rhombohedral InCu3O2 (R-3m)
functional: MS2
density of states within about 0.2 eV of the Fermi level: 0.047 states/eV per atom

hexagonal NaW3O9 (P6/mmm)
functional: GGA-PBE
density: 6.452 g/cm³
mean distance to the nearest neighbour: 1.988 Å
lattice constant a: 7.453 Å
lattice constant c: 3.844 Å
mean distance from the Na site to its 12 nearest neighbours: 3.219 Å

SnMoS2Se2, sheet
functional: rSCAN
remark: doubtful: it includes the strain energy of another functional's geometry
energy of formation: -0.4 eV per atom

VNbO4 (Pmma), spins ferromagnetic
functional: GGA-PBEsol
remark: doubtful: the average over energy may be far from the value at the Fermi level itself, and can even change the other way
density of states within about 0.4 eV of the Fermi level: 0.326 states/eV per atom
spin polarisation near the Fermi level: 50.47 %